Simulation summary

Crystal	Case	Theory	Remark	Result
HF-induced Si–Si bond scission in the silicon model cluster Si(OH)₃–SiH₂SiH₃ in the aqueous phase	plus 3 explicit H2O, etchant conc. 1 M, proceeding associatively	ωB97M-V/SMD//B3LYP-D4	this method missed its lab check	ΔG(separated reactants → reactant complex) at 25 °C 19.9 kJ/mol; Gibbs energy of activation Δ‡G for TS1 measured from the isolated reactants (formation of the Si-F bond, 25 °C) 50.9 kJ/mol; Gibbs free energy of the first intermediate (adduct) relative to the separated reactants at 25 °C 35.8 kJ/mol; free energy of the Si–Si cleavage transition state TS2 at 25 °C relative to the reactants at infinite separation 64.8 kJ/mol; Gibbs free energy of the second intermediate (bond cleaved, new group on the central atom) relative to the separated reactants at 25 °C 45.7 kJ/mol; free energy at 25 °C of the third activated complex (2 hydrogen transfers) with the separated reactants taken as zero 49.0 kJ/mol
aqueous cleavage of the Si-Ge bond of Si(OH)-Ge at a corner of a ten-atom cage cut from silicon and capped with H, as on a (111) face, with Si elsewhere (a cluster model of SiGe) by OH⁻	with 3 extra water molecules treated explicitly, 1 mol L⁻¹ etchant, direct pathway involving no adduct	ωB97M-V/C-PCM//B3LYP-D4	this method missed its lab check	ΔG(separated reactants → reactant complex) at 25 °C -20.1 kJ/mol; Gibbs free energy of the first transition state (Si–O formation, Si–Ge cleavage and H transfer) relative to the separated reactants at 25 °C 35.3 kJ/mol; Gibbs energy with respect to the infinitely separated reactants of the intermediate with the bond cleaved and a new group attached to the centre at 25 °C -28.4 kJ/mol; relative Gibbs energy of TS2 (hydrogen transfer, 25 °C, separated reactants as zero) -6.2 kJ/mol; relative free energy of the product complex (PC) at 25 °C, with the sum of the isolated reactants set to zero -66.4 kJ/mol
aqueous-phase scission of the Si–Si bond in SiH₃-SiH₃ (a molecular model of silicon) by HF	plus 4 explicit H2O, etchant conc. 1 M, proceeding associatively	LC-ωPBE-D3(BJ)/SMD//B3LYP-D4	this method missed its lab check	ΔG(separated reactants → reactant complex) at 25 °C 28.2 kJ/mol; free energy of activation from the separated reactants to the first transition state at 25 °C (Si–F bond formation with 2 hydrogen transfers) 84.5 kJ/mol; free energy of the adduct intermediate relative to the isolated reactants at 25 °C 80.1 kJ/mol; relative free energy of the product complex (PC) at 25 °C, with the sum of the isolated reactants set to zero -44.5 kJ/mol
aqueous-phase Ge–O bond scission in the cluster model Ge(GeH₃)₃–OGeH₃ of native GeOx, etchant HCl	associative mechanism, 3 additional explicit waters, preformed etchant complex at 1 mol/L	r2SCAN-D4/SMD//B3LYP-D4	this method missed its lab check	ΔG(separated reactants → reactant complex) at 25 °C 7.1 kJ/mol; free energy of the adduct intermediate relative to the isolated reactants at 25 °C 3.9 kJ/mol; relative free energy of the product complex (PC) at 25 °C, with the sum of the isolated reactants set to zero -0.7 kJ/mol
Si–H cleavage of SiH₂(OH)-H by F⁻ (in water)	plus 3 explicit H2O, etchant conc. 1 M, proceeding associatively	DLPNO-CCSD(T)/CBS//B3LYP-D4 plus ωB97M-V/SMD solvation	this method missed its lab check	ΔG(separated reactants → reactant complex) at 25 °C 21.8 kJ/mol; Gibbs energy of activation Δ‡G for TS1 measured from the isolated reactants (formation of the Si-F bond, 25 °C) 47.6 kJ/mol; Gibbs free energy of the first intermediate (adduct) relative to the separated reactants at 25 °C 33.6 kJ/mol; Gibbs free energy of the second intermediate (bond cleaved, new group on the central atom) relative to the separated reactants at 25 °C 88.4 kJ/mol; free energy of the third activated complex (H transfer) relative to the sum of the individual reactant free energies at 25 °C 94.4 kJ/mol; relative free energy of the product complex (PC) at 25 °C, with the sum of the isolated reactants set to zero -49.6 kJ/mol
aqueous oxidation of the Si-Si bond of SiH(NH2)2-SiH3 (a cluster model of silicon-rich nitride) by peracetic acid	explicit solvation by 3 extra waters, 1 molar etchant, oxidation in more than one elementary step	LC-ωPBE-D3(BJ)/SMD//B3LYP-D4	this method missed its lab check	ΔG(separated reactants → reactant complex) at 25 °C 18.4 kJ/mol; Gibbs energy of activation Δ‡G for TS1 measured from the isolated reactants (formation of the Si-O bond, 25 °C) 33.2 kJ/mol; free energy of the adduct intermediate relative to the isolated reactants at 25 °C -17.7 kJ/mol; G(TS2) − G(separated reactants), 2 Si–O bonds form, Si–Si breaks, O–O breaks, 25 °C 28.4 kJ/mol; relative free energy of the product complex (PC) at 25 °C, with the sum of the isolated reactants set to zero -587.2 kJ/mol
the aqueous cleavage of the Si-N bond of Si(SiH3)3-NHSiH3 (a cluster model of silicon-rich nitride) by HF with H3O⁺	3 further explicit waters, etchant at 1 mol/L, its parts already together, associative path	r2SCAN-D4/SMD//B3LYP-D4	this method missed its lab check	ΔG(separated reactants → reactant complex) at 25 °C 19.7 kJ/mol; free energy of activation from the separated reactants to the first transition state at 25 °C (Si–F bond formation with 2 hydrogen transfers) 25.5 kJ/mol; free energy of the adduct intermediate relative to the isolated reactants at 25 °C 6.2 kJ/mol; relative free energy of the product complex (PC) at 25 °C, with the sum of the isolated reactants set to zero -30.1 kJ/mol
NH₃-promoted aqueous-phase hydrolysis of the Ge-Si linkage in the GeH(SiH₃)(OH)-SiH₃ cluster representing SiGe	plus 3 explicit H2O, etchant conc. 1 M, proceeding associatively	ωB97M-V/C-PCM//B3LYP-D4	this method missed its lab check	ΔG(separated reactants → reactant complex) at 25 °C 22.8 kJ/mol; Gibbs free energy of the first intermediate (adduct) relative to the separated reactants at 25 °C 56.6 kJ/mol; ΔG of TS2 vs. separated reactants (Ge–Si cleavage, 25 °C) 122.2 kJ/mol; Gibbs free energy of the second intermediate (bond cleaved, new group on the central atom) relative to the separated reactants at 25 °C 113.4 kJ/mol; free energy of the third activated complex (H transfer) relative to the sum of the individual reactant free energies at 25 °C 127.6 kJ/mol; relative free energy of the product complex (PC) at 25 °C, with the sum of the isolated reactants set to zero -0.4 kJ/mol